DFT results

Task: estimate the GGA-PBEsol result for trigonal ordered Cd0.5Zn0.5Se (P3m1, No. 156).
Answer: volumetric mass density 5.541 g/cm³, mean NN distance 2.491 angstrom, cell parameter a 4.124 angstrom, lattice parameter c 6.832 angstrom and average distance from the Zn site to its 4 nearest neighbors 2.479 angstrom